DFT results

GaAlO3 in R32, point defect Zr_Al, substituted fraction x = 1/8 by MACE-MPA-0 (machine-learned potential) => energy of substitution 0.05 eV
Rb2ClI in P4/mmm, Te substituting for Cl, 1 in 8 by DFT-PBE (remark: doubtful: it includes the strain energy of another functional's geometry) => energy of substitution 2.98 eV
ordered Mg0.5Zn0.5Se in P3m1, point defect As_Se (next to 1 Mg and 3 Zn), substituted fraction x = 1/18 by DFT-PBE (remark: doubtful) => energy of substitution 2.31 eV
ordered Ge0.125Si0.875 in R3, point defect Al_Si (site 1 of 3), -1.5% biaxial strain in the (0001) plane (cubic {111}), 1 in 28 substituted by DFT-PBE => energy of substitution 0.24 eV
rhombohedral Sb2Te3, point defect Cd_Sb, substituted fraction x = 1/14 by r2SCAN+D3(BJ) => energy of substitution -0.42 eV
ordered CdSe0.5Te0.5 in R3m, point defect As_Se, substituted fraction x = 1/7 by DFT-r2SCAN (remark: doubtful: it includes the strain energy of another functional's geometry) => energy of substitution 1.96 eV
Hf2ZrTa3N6 in P3m1, point defect S_N (site 6 of 6), substituted fraction x = 1/24 by DFT-PBEsol (remark: doubtful: two programs disagree under PBEsol) => energy of substitution 3.18 eV
ordered InP0.4As0.6 in Cm, point defect Si_P (site 2 of 2), substituted fraction x = 1/6 by DFT-PBE (remark: doubtful: it includes the strain energy of another functional's geometry) => energy of substitution 1.58 eV
A15 Nb3Ga, point defect Si_Ga, substituted fraction x = 1/8 by PET-OMat-S (machine-learned potential) => energy of substitution -0.75 eV
HgS in P63mc, point defect Al_Hg (site 2 of 3), substituted fraction x = 1/18 by DFT-r2SCAN => energy of substitution -2.01 eV
Ge in P-3m1, point defect In_Ge, 1-in-36 doping, with -2% equibiaxial strain parallel to (0001) by DFT-r2SCAN (remark: doubtful: it includes the strain energy of another functional's geometry) => energy of substitution 0.50 eV
Cd5ZnSeTe5 in P3m1, Br substituting for Te (site 4 of 5), 1 in 15 by DFT-r2SCAN => energy of substitution 0.58 eV
NbW2MoSe8 in Pmm2, point defect Cl_Se (next to 2 Mo and 1 W), substituted fraction x = 1/16 by PBE+D3(BJ) => energy of substitution 0.29 eV
HfZrSe2Te2 in P2/m, point defect S_Te, substituted fraction x = 1/8 by DFT (LDA) (remark: doubtful: it includes the strain energy of another functional's geometry) => energy of substitution -1.41 eV
cubic Hf3N4 in I-43d, point defect C_N, substituted fraction x = 1/16 by SevenNet-l3i5 (machine-learned potential) => energy of substitution 2.85 eV
SiGe in Pm, In substituting for Si (next to 4 Ge), 1 in 16 by PET-OMAD-S (machine-learned potential) => energy of substitution 0.71 eV